{"formula": "gas-phase dissociative electron attachment e⁻ + Mo(EtCp) → Mo + EtCp⁻", "xc": "ωB97M-V//ωB97X-D3(BJ)", "remark": "not checked against measurements", "thermodynamic threshold (T = 0 K) [eV]": 0.59}
{"formula": "amorphous Ga₂O₃ (a-Ga₂O₃)", "case": "O atom (bonded to 4 Ga; 3.50 Å from the defect) at an O vacancy (charge +2; the missing O was bonded to 3 Ga; nearest metals Ga at 2.1 Å, Ga at 2.4 Å, Ga at 3.0 Å, Ga at 3.2 Å and Ga at 3.5 Å)", "xc": "LAK on r²SCAN geometries", "remark": "such values missed their lab check; a learned potential made the glass; the structure isn't a minimum in HSE06; includes a lasting rearrangement of the glass", "C_Q(¹⁷O) [MHz]": 2.63}